Calculated properties

Compound; Symmetry; Theory; Result
cubic Na3SbS4; -; r²SCAN; "asymmetry parameter η of the S EFG tensor 0.00; size of the S NMR quadrupolar coupling C_Q 32.4 MHz; S NQR frequency ν_NQR (highest line) 16.2 MHz"
3R-ZrCl2; -; r²SCAN + SOC; r2SCAN band gap with spin-orbit coupling 0.99 eV
FeBiSbO6; P-3, #147; r²SCAN+U shifted to the HSE06 gap; "ordinary-ray index of refraction at a wavelength of 589 nm 1.72; real part of the refractive index for E ∥ c at 589 nm 1.62"
HfTi2N3; Immm; r²SCAN; "unscreened Drude ħω_p 6.98 eV; smallest principal value of unscreened ħω_p 6.13 eV; lowest bulk plasmon energy 2.78 eV; width of the transparent window on the high-energy side of the plasmon 0.00 eV; −ε_1/ε_2 at 633 nm 3.5; total solar absorptance of an opaque surface 24 %"
CuSnTe2; P2/m; r²SCAN+rVV10; "Cu 3d orbital occupancy per atom 9.8; mean energy of the filled copper 3d states measured from the Fermi level -2.62 eV; Sn 5s orbital occupancy per atom 1.7; mean energy of the filled tin 5s states measured from the Fermi level -6.67 eV; Sn 5p orbital occupancy per atom 2.1; Te 5s orbital occupancy per atom 1.8"
WF5; C2/c, #15; r²SCAN+U+rVV10; Curie–Weiss temperature 6.6 K
PdLaSb3; Pbcm, #57; r²SCAN+rVV10; "imaginary part of the interband dielectric function at 3 eV 13; imaginary part of the interband dielectric function at 5 eV 8.4"
GaAg4Ca; F-43m, #216; r²SCAN; "mean net atomic charge of Ca from Bader analysis 1.41 e; mean net atomic charge of Ag from Bader analysis -0.30 e; mean net atomic charge of Ga from Bader analysis -0.21 e"
Bi2SrO6; P63/mcm, #193; r²SCAN; "C11 170 GPa; C12 96.1 GPa; C13 43.3 GPa; C33 100 GPa; C44 23.4 GPa"
ZnMgRb2F6; Fm-3m, #225; r²SCAN; CBM effective mass 0.52 m₀
β-Ta3Ge; -; r²SCAN; "free-carrier plasma frequency 1.69 eV; RMS Fermi velocity 2.09 ×10⁵ m/s; ρ·λ 39.4 ×10⁻¹⁶ Ω m²; lowest Drude plasma frequency 1.62 eV; maximum plasma frequency 1.83 eV; ρλ product along the best axis 37.0 ×10⁻¹⁶ Ω m²"
Sn4LaCa; Cmcm, #63; r²SCAN; volume per atom 29.5 A^3/atom
Co6ScGe6; P-62m, #189; r²SCAN; "free-carrier plasma frequency 3.05 eV; RMS Fermi velocity 3.82 ×10⁵ m/s; ρ·λ 21.7 ×10⁻¹⁶ Ω m²; lowest Drude plasma frequency 1.83 eV; maximum plasma frequency 4.61 eV; ρλ product along the best axis 9.65 ×10⁻¹⁶ Ω m²"
Ga2VBr8; C2/m; r²SCAN+U+rVV10; b-axis hole mass m_h,b 23 m₀
MnOHBr; C2/m, #12; r²SCAN+U+rVV10; volume per atom 15.5 A^3/atom
GaIn2Ca; I4/mmm, #139; r²SCAN; "In 5s orbital occupancy per atom 1.3; mean energy of the filled indium 5s states measured from the Fermi level -5.09 eV; In 5p orbital occupancy per atom 2.1; mean energy of the filled indium 5p states measured from the Fermi level -2.92 eV; Ga 4s orbital occupancy per atom 1.4; mean energy of the filled gallium 4s states measured from the Fermi level -5.84 eV"
Al4Ni5V; P4/mmm, #123; r²SCAN; E_form -0.56 eV atom⁻¹
Al3CuSc2; P63/mmc, #194; r²SCAN; "Sc-3d N(E_F) per eV per Sc atom 1.22; Cu-3d N(E_F) per eV per Cu atom 0.12; Al-3p N(E_F) per eV per Al atom 0.24"
Al3RuY2; R-3m, #166; r²SCAN; "imaginary part of the interband dielectric function at 3 eV 12; imaginary part of the interband dielectric function at 5 eV 9.2"
DyNa3Cl6; P21/c, #14; r²SCAN+rVV10; "Dy 5d orbital occupancy per atom 1.7; Cl 3p orbital occupancy per atom 5.6; normalized first moment of the occupied Cl 3p projected density of states about the VBM -1.07 eV"
AlKH2; Cmcm, #63; r²SCAN; effective hole mass along the crystallographic c axis 0.12 m₀
Bi2AgSc; P4/mmm, #123; r²SCAN; "real part of the dielectric function at 633 nm -9.1; dielectric loss factor ε″ at 633 nm wavelength 20"
Mn2Si; P63/mmc, #194; r²SCAN; "L* (CIELAB colour) 76; a* (CIELAB colour) 0.00; b* coordinate in CIELAB colour space 3; CIELAB chroma 3"
Al3Cu2La3; Cmcm, #63; r²SCAN; "400–700 nm absorption cross section per volume of a sphere in water in the small-particle limit 16 μm²/μm³; 700–1350 nm absorption cross section per volume of a sphere in water in the small-particle limit 4.6 μm²/μm³"
MoHf2Ba3O9; C2/m, #12; HSE06; calculated minimum direct energy gap 1.28 eV
C12H11ClN4O; P-1, #2; HSE06; "calculated minimum direct energy gap 3.65 eV; calculated E_g^SOC 3.60 eV"
C11H9F2N3O; P-1, #2; r²SCAN+rVV10; "electron DOS mass m_de 17 m₀; effective density of states for electrons at room temperature 1.7e+21 per cm³; energy separation to the next conduction band 0.09 eV; effective hole mass 14 m₀; m*_DOS,h 12 m₀; effective density of states for holes at room temperature 1.1e+21 per cm³"
LiMnO4·3H2O; P63mc; GW (G0W0@r²SCAN); calculated energy band gap 4.87 eV
CrZnCsSe3; P21/m, #11; r²SCAN+rVV10; CBM effective mass 0.83 m₀
Co3(BO3)(PO4); Cm; r²SCAN+U shifted to the HSE06 gap; "energy at which direct absorption first reaches 1 per micrometre 4.76 eV; calculated absorption onset relative to the band gap 0.17 eV; energy at which direct absorption first reaches 10 per micrometre 5.82 eV; optical absorption coefficient for vertical transitions at a wavelength of 589 nm 0.00 per μm; limiting efficiency of a 0.5-micrometre-thick solar cell based on the direct absorption spectrum 0.0 %"
PdCs2Br2F4; I4/mmm, #139; r²SCAN+rVV10; "mean net atomic charge of Cs from Bader analysis 0.90 e; mean net atomic charge of Pd from Bader analysis 1.45 e; mean net atomic charge of Br from Bader analysis -0.34 e; mean net atomic charge of F from Bader analysis -0.64 e"
CoNi; Pmmn; r²SCAN; "ρλ figure of merit along the worst transport axis 8.90 ×10⁻¹⁶ Ω m²; current spin polarisation P 57 %"